Within PBEsol on HSE06 geometries, a Ru atom occupying an In lattice site (Ru(In)) in bixbyite indium oxide in Ia-3, #206 (charge +1, spin 1, on the In site with 6 O at a mean 2.18 Å, about Ci symmetry, nucleus: In with 6 O at 2.12 to 2.30 Å, 3.34 Å from the atom with the most spin, mean of 2 alike) (remark: the isotropic part lacks core polarization) is found to have a ¹¹⁵In isotropic hyperfine constant of 107 MHz and an axial hyperfine parameter b for indium-115 (with A∥ = a + 2b) of 3.94 MHz.